Simulation summary

Q: What does r2SCAN give for CaCo3V4O12 (Im-3) (remark: doubtful: the cells may be in different spin or electronic states, so their differences needn't come from the stated change)?
A: The electronic DOS in a window of about ±0.4 eV centered on the Fermi energy is 0.492 states/eV per atom and the DOS spin polarization near E_F is 75.56 %.

Q: What does PBEsol+D3 give for Cu3AsTe4 (#31) (ε_biax = +1.5% in the (001) plane)?
A: The electronic DOS in a window of about ±0.4 eV centered on the Fermi energy is 0.513 states/eV per atom.

Q: What does BLYP give for Sc6CrIr5 (#71) (P = 6 GPa)?
A: The electronic DOS in a window of about ±0.4 eV centered on the Fermi energy is 0.536 states/eV per atom, the DOS spin polarization near E_F is -29.39 % and the maximum spin magnetic moment on a single atom is 2.906 μ_B.

Q: What does HSE06 give for Ti4CoAu8Al3 (P4/mmm) (at 8 GPa)?
A: The electronic DOS in a window of about ±0.4 eV centered on the Fermi energy is 0.368 states/eV per atom, the DOS spin polarization near E_F is 15.65 % and the maximum spin magnetic moment on a single atom is 1.984 μ_B.

Task: estimate the BEEF-vdW result for La8As2Te4SeS (#12).
Answer: electronic DOS in a window of about ±0.4 eV centered on the Fermi energy 0.631 states/eV per atom

Task: estimate the r2SCAN result for Y9Al3SO2 (#164) (uniaxial ε_[0001] = +1.5%, ε_⊥ = 0).
Answer: electronic DOS in a window of about ±0.4 eV centered on the Fermi energy 0.635 states/eV per atom, E_strain 2.195 meV atom⁻¹ and uniaxial stress σ (positive in tension) 1.912 GPa

Task: estimate the r2SCAN result for Co3RuAg6Cu6 (#6) (-0.5% strain applied along the [100] axis).
Answer: electronic DOS in a window of about ±0.4 eV centered on the Fermi energy 0.480 states/eV per atom, DOS spin polarization near E_F -30.06 % and maximum spin magnetic moment on a single atom 2.051 μ_B

Task: estimate the PBEsol result for Ca2CrRh3 (#166).
Answer: electronic DOS in a window of about ±0.4 eV centered on the Fermi energy 0.765 states/eV per atom and maximum spin magnetic moment on a single atom 2.207 μ_B